RPBE ΔSCF on r2SCAN+rVV10 geometries predicts that a surface Co atom (bonded to 9 Co, and to C and Co of the adsorbate; level with the adsorbate-free surface's top heavy atom; one of 2 alike) beside intact adsorbed CoCp(CO)2 on clean Co(0001) (θ = 1.19 nm⁻²) (remark: its lab check passed, but had no case like this; about the mean of a spin-split line) has a ΔBE(Co 2p3/2) vs. the substrate peak of -0.05 eV.